Simulation summary

Compound & Symmetry & System & Method & Cell volume per atom [Å³/atom] \\
\hline
In₂SnGeTe₆ & P31m & - & r²SCAN+D3(BJ) & 33 \\
Sr₂Ag₂PAs & P6̄m2 & at 3 GPa & TM & 22 \\